Computed values

HSE06 predicts that wolframite-type indium orthovanadate (space group P2/c, monoclinic) has a computed min. direct gap of 3.04 eV and a computed electronic band gap Eg with SOC included of 3.04 eV.

r2SCAN, harmonic predicts that CaAgAsO4 (space group Pnma, orthorhombic) has a r2SCAN frequency of the lowest optical mode at Γ (negative values denote imaginary frequencies) of -12 cm⁻¹, a r2SCAN maximum zone-center phonon frequency without the nonanalytic correction of 855 cm⁻¹, a lowest phonon frequency at cell-doubling wave vectors from r2SCAN (negative values denote imaginary modes) of -12 cm⁻¹, a frequency of the most unstable phonon mode from r2SCAN (negative, or 0 if all modes are stable) of -12 cm⁻¹ and a highest r2SCAN phonon frequency of 877 cm⁻¹.

r²SCAN predicts that the (112) surface of ZrCuGe2 (space group P4/nmm, tetragonal) has an electron work function of 4.46 eV.

r2SCAN+rVV10 gives the (201) surface of GdSb2 (space group Cmce, orthorhombic) a γ_surf of 0.85 J/m^2.